According to transition-state theory on optB88-vdW//r2SCAN+rVV10, the reaction TaCl5 → TaCl4* + Cl* on clean Cu(111) (cell footprint 0.88 nm², gas pressure set to 10 Pa) (remark: r2SCAN+rVV10 missed its lab check on sticking probabilities) has an Arrhenius activation energy at 250 °C, relative to the adsorbed state of 0.23 eV, a log k (base 10, k in s⁻¹) for the surface reaction from the adsorbed state at 250 °C of 10.2, a log10 of the backward rate constant (s⁻¹) at 250 °C of 7.0 and a log10 of forward reaction events per site per second at 250 °C, disregarding the reverse reaction of 4.1.

At the r2SCAN+rVV10 level, a surface O atom (bonded to Si, and to B of the adsorbate; 0.3 Å below the adsorbate-free surface's top heavy atom) beside the adsorbed product of the step B-O-H* + HfCl4 → B-O-HfCl3* + HCl (earlier: BCl3 binds at O-H and loses Cl as HCl, then H2O replaces the grafted group's Cl with OH, releasing HCl (twice)) on α-cristobalite SiO2(101) with 4.9 Q³ silanols/nm² (coverage 0.61 × 10¹⁴ cm⁻²) (remark: the product may have lower forms) shows an oxygen–silicon bond length of 1.62 Å and an O(surface)-B(adsorbate) bond distance of 1.35 Å.

According to HSE06 ΔSCF, an O atom (bonded to 2 Al at 1.73 to 2.11 Å and 1 Hf at 2.00 Å; 3.4 Å from the defect's centre; 0.5 Å into the amorphous Al2O3 from the interface) at interstitial H (charge +1; 1.9 Å into the amorphous Al2O3 from the interface) in a stack of bilayer of a-HfO2 on top of a-Al2O3 (remark: atoms' shifts narrowly missed their lab check; one small model of the interface; the band offset between the layers probably has the wrong sign) has an O 1s BE shift (reference: mean peak position inside the amorphous HfO2, defect absent) of 1.09 eV.

At the r2SCAN+rVV10 level, the reaction [C4H9O3P]H* + Hf(NMe2)4 → [C4H9O3P]Hf(NMe2)3* + HNMe2 (Hf(NMe2)4 = tetrakis(dimethylamido)hafnium) at a full inhibitor layer of butylphosphonic acid (bound by BuPO3H2 + H* → PC4H10O3* + H2; 5.1 per nm²), less one molecule per cell, on H-passivated Si(100)-2×1 with each dimer atom bonded to one H (cell footprint 1.18 nm²) (remark: not checked against measurements) shows an E_TS relative to the separated reactants of 0.53 eV, an activation energy E_a referenced to the adsorbed state of 1.21 eV, a ΔE_r for forming the adsorbed products from the non-interacting reactants of -0.32 eV and an overall reaction energy, separated reactants to separated products of -0.65 eV.

At the rev-vdW-DF2//r2SCAN+rVV10 level, the etch step CH3F(g) → CH3 (on 1 O) + F (on 1 In and 1 Zn) (CH3F breaking its C-F bond) on bare a-InGaZnO4 (simulation cell with a 1.16 nm² cross-section parallel to the surface) (remark: not checked against measurements; one patch of a glass that a learned potential made) shows an activation energy E_a, referenced to the adsorbed state of 1.61 eV, a transition state energy with respect to the separated reactants of 0.95 eV and an E_b,rev of 1.37 eV.

According to LDA on r2SCAN+rVV10 geometries, a free-standing (101) slab of polar orthorhombic (Pca21) HfO2 with 8 cation layers (polar axis along c, 2 O per surface replaced by 2 F each, per 36 Å² cell) (remark: not checked against measurements; it may have no barrier to the lower form; only metastable) has a vacuum level of the positively polarized surface relative to the negatively polarized surface of -1.47 eV.

At the HSE06-D3(BJ)//r2SCAN+rVV10 level, the etch step (*N)SiF3 + HF(g) + HF(g) → *NH + HF(g) + SiF4(g) (HF breaking the last Si-N back bond, with a second HF as the proton's relay; once the site has reacted with 2 HF) on a-Si3N4 (4.3 F nm⁻², 4.3 NH nm⁻²) (reaction site: Si, initial bonds to F: 1.57, 1.57 and 1.58 Å, to N: 1.68 Å, bond broken: 1.68 Å, cell area: 1.16 nm²) (remark: not checked against measurements; its edge-sharing tetrahedra may be unusually reactive; one patch of a glass that a learned potential made; one site of one small amorphous model; the reference surface relaxed to a lower form; the surface is metastable, as it has a lower form) shows an overall reaction energy (isolated reactants to isolated products) of -0.27 eV, a ΔE (separated reactants → adsorbed products) of -0.96 eV and a product desorption energy (total for both gas molecules) of 0.68 eV.

At the HSE06 ΔSCF on r2SCAN+rVV10 geometries level, a surface O atom (bonded to 3 Al, and to Mo of the adsorbate; 0.2 Å below the adsorbate-free surface's top heavy atom) beside the adsorbed product of the step MoF6 → MoF5* + F* on clean (0001)-oriented α-Al2O3 surface (coverage 0.73 × 10¹⁴ cm⁻²) (remark: its lab check passed, but had no case like this; the product may have lower forms; less sure, as electrons probably drifted into a level that the hole pulls down) shows an E_B(O 1s) (adsorbate-free surface E_vac = 0, calibrated to one experimental line) of 536.87 eV and an O 1s binding energy shift relative to the substrate peak of 1.64 eV.